Simulation summary

| Crystal | Symmetry | Method | Remark | Mean Fermi speed [10⁵ m/s] |
|---|---|---|---|---|
| Sr2PdCd | P4/mmm, no. 123 | vdW-DF2 | doubtful | 5.237 |